Compound & Symmetry & System & Method & Volume [Å^3/atom] \\
\hline
Na3TlF6 & Fm-3m, no. 225 & - & SCAN & 15.7 \\
Ga2AlSbAs2 & Cm, no. 8 & under biaxial strain of -1% in the (001) plane & PET-MAD-S 1.6 (machine-learned potential) & 24.4 \\
V2ZrSnH2 & Pmm2, no. 25 & - & PBEsol & 12.0 \\
Mg4Zn3O7 & C2/m, no. 12 & C2/m configuration, 48% heteroatomic pairs & PBEsol & 9.5 \\
TaNb2P3 & Fdd2 & +0.75% biaxial strain in the (001) plane & PBEsol & 15.6 \\
In2AlSb2As & P3m1, no. 156 & - & PET-MAD-S 1.6 (machine-learned potential) & 30.8 \\
ordered Sn0.5Ge0.25Si0.25 & P3m1, no. 156 & under biaxial strain of +0.75% in the (0001) plane & LAK & 29.8 \\
MoSTe & R3m, no. 160 & - & r2SCAN+rVV10 & 21.3 \\